Zr6RuGe2 in #189 by DFT (r2SCAN) => ⟨q_Bader⟩(Zr) 1.03 e, ⟨q_Bader⟩(Ru) -2.39 e, ⟨q_Bader⟩(Ge) -1.91 e
Li2NpF8 in #139 by DFT (r2SCAN) => dNN(Np–F) 2.11 angstrom, dNN(Li–F) 2.23 angstrom
Co2Br3Cl in #25 by hybrid DFT (HSE06) => calculated lowest direct bandgap 3.82 eV
Y3Mg2Pt3In in Amm2 by DFT (r2SCAN) => electron occupation of the 5p subshell per indium atom 2.5, centre of gravity of the occupied In 5p states with respect to the Fermi energy -2.79 eV
MnAu2Zn3 in #65 by DFT (r2SCAN) => shear modulus 36.0 GPa, tensile modulus 98.2 GPa, Poisson's ratio (μ) 0.36, crystal density 11.8 g/cm³, bulk modulus −V(∂P/∂V) 120 GPa, elastic anisotropy (universal index) 1.1
Ba2RhHfO6 in Fm-3m by DFT (r2SCAN) => elastic stiffness constant C11 318 GPa, elastic stiffness constant C12 103 GPa, elastic stiffness constant C44 90.2 GPa
SrCaAu4Zn2 in #166 by DFT (r2SCAN) => ⟨q_Bader⟩(Sr) 1.44 e, ⟨q_Bader⟩(Ca) 1.46 e, ⟨q_Bader⟩(Au) -0.93 e, ⟨q_Bader⟩(Zn) 0.40 e
Li4RhIrO6 in #5 by DFT (r2SCAN) => net spin moment 0.00 Bohr magnetons per atom
NbNi2Ir in #123 by DFT (r2SCAN) => formation energy from the elements -0.40 eV per atom
C10H8CaO11Zn in P2/c by r2SCAN+rVV10 => mh* at 20° from [101] 3.7 m₀, effective hole mass parallel to b 18 m₀, mh* at 17° from [10−1] 19 m₀
RbCeAgS3 in #63 by r2SCAN+rVV10 => hole effective mass along [100] 1.1 m₀, effective mass of holes in the c direction 2.3 m₀, effective hole mass parallel to b 3.5 m₀
CaYV2O6 in #4 by r2SCAN+U => elastic stiffness constant C11 301 GPa, elastic stiffness constant C12 147 GPa, elastic stiffness constant C13 120 GPa, elastic stiffness constant C22 286 GPa, elastic stiffness constant C23 115 GPa, elastic stiffness constant C33 334 GPa